Ca4AgAu2Bi (#166)
functional: DFT-r2SCAN
E_form: -0.7 eV atom⁻¹

LaPtPdIn2 (P4/nmm)
functional: PET-OMat-S (machine-learned potential)
E_form: -0.7 eV atom⁻¹

CdPb2SnTe3S (#6)
functional: DFT (LDA)
remark: doubtful: it includes the strain energy of another functional's geometry
E_form: -0.3 eV atom⁻¹

In2Ga2S3Se (#160)
functional: MACE-MPA-0 (machine-learned potential)
remark: doubtful: it includes the strain energy of another functional's geometry
E_form: -0.6 eV atom⁻¹